| formula | system | theory | remark | result |
|---|---|---|---|---|
| a shorted capacitor of polar (Pca21) ZrO2 (001) between Mo(110) electrodes | 4 cation planes thick, bcc Mo strained to fit the film, abrupt single-domain model, polarization counted from cubic fluorite, polarity named as it started, at the interface that the polarization points away from | r2SCAN+rVV10 | not checked against measurements; the film didn't stay uniform, so its phase and any polarization are only the starting ones; the film reconstructed here | areal density of O(film)–Mo(electrode) contacts 18.8 per nm²; min. contact length (film O to electrode Mo) 2.08 Å; average O(film)–Mo(electrode) contact distance 2.18 Å; areal density of Zr(film)–Mo(electrode) contacts 27.5 per nm²; min. contact length (film Zr to electrode Mo) 2.91 Å; average Zr(film)–Mo(electrode) contact distance 3.43 Å |
| zero-bias MIM junction of FE Hf0.5Zr0.5O2(001) (Pca2_1) with Mo(110) on both sides | 8 cation planes thick, ordered alloy, bcc Mo strained to fit the film, abrupt single-domain model, polarization counted from cubic fluorite, with 1 O added for each outermost cation at its top interface, polarized toward the top interface, at the interface that the polarization points away from | r2SCAN+rVV10 | not checked against measurements | areal density of O(film)–Mo(electrode) contacts 18.9 per nm²; min. contact length (film O to electrode Mo) 2.07 Å; average O(film)–Mo(electrode) contact distance 2.19 Å; areal density of Zr(film)–Mo(electrode) contacts 13.9 per nm²; min. contact length (film Zr to electrode Mo) 2.94 Å; average Zr(film)–Mo(electrode) contact distance 3.41 Å |
| short-circuited capacitor of (100)-oriented tetragonal HfO2 (space group P42/nmc) with (110)-oriented molybdenum electrodes | 8 cation planes thick, clamped to the polar phase's lattice, pseudocubic indices, fourfold axis in the plane along the polar phase's long axis, bcc Mo strained to fit the film, abrupt single-domain model, at the narrower of its two interfaces | r2SCAN+rVV10 | not checked against measurements; the film reconstructed here | areal density of O(film)–Mo(electrode) contacts 17.8 per nm²; min. contact length (film O to electrode Mo) 2.11 Å; average O(film)–Mo(electrode) contact distance 2.20 Å; areal density of Hf(film)–Mo(electrode) contacts 29.3 per nm²; min. contact length (film Hf to electrode Mo) 2.71 Å; average Hf(film)–Mo(electrode) contact distance 3.36 Å |